Calculated properties

r²SCAN+rVV10 with PBEsol's Born charges and ε∞ run on perovskite-phase BaZrO3, (001) film, -1% epitaxial strain, I4/mcm phase, pseudocubic a ≤ b, monodomain, at constant strain and T = 0 K (remark: not checked against measurements) finished: average static dielectric constant = 42.6, static dielectric constant εs normal to the film plane = 50.5, static dielectric constant along a = 38.7, static relative permittivity along the b axis = 38.7, static εr along c = 50.5
optB88-vdW//r²SCAN+rVV10 run on methylated amorphous SiO2 as a model for SiOCH, with 2.8 Si–CH3 nm⁻² and 1.4 OH nm⁻², reaction OH* + HexSH → C6H13S* + H2O (HexSH = hexanethiol), in-plane cell area 1.45 nm² (remark: r2SCAN+rVV10 missed its lab check on barriers; one patch of a glass that a learned potential made; the slab may have a lower form) finished: ΔE‡ (from the adsorbed state) = 1.79 eV, TS energy relative to separated reactants = 0.67 eV